Calculated properties

crystal  space group  case  method  remark  result
YNbO4  P2/c, no. 13  (001)-oriented surface, film thickness 10.5 Å  PBEsol  -  ionisation energy 7.22 eV
ScAl2P3  P-6m2  (11-20) surface, 3.6 Å film  PBEsol  doubtful: it includes the strain energy of another functional's geometry  surface energy γ 0.84 J/m^2
ZnSiBi2  R3m  -  PET-MAD-S 1.6 (machine-learned potential)  -  K0 42 GPa
WMoS2Se2  Cm, no. 8  two-dimensional (2D) nanosheet, 1-layer  vdW-DF  -  ionisation energy 5.74 eV
Al2GaPAs2  Imm2, no. 44  (100)-oriented surface, film thickness 4.0 Å  HSE06@PBE  -  computed minimum vertical band gap 2.714 eV
SiGe  Imm2  neutral Li interstitial, under +1.2% of biaxial strain in the (110) plane, 32-atom cell  GFN1-xTB (tight binding)  -  computed HOMO-LUMO gap 0.000 eV
ScGaO3  R32  -  SevenNet-l3i5 (machine-learned potential)  -  mean atomic volume 11.0 Å³ per atom
Bi3Se4  R-3m, no. 166  S_Se defect (6-fold site), 25% S-doped  PBE+D3(BJ)  doubtful  D(E) averaged from about 0.4 eV below to about 0.4 eV above EF 0.332 states/eV per atom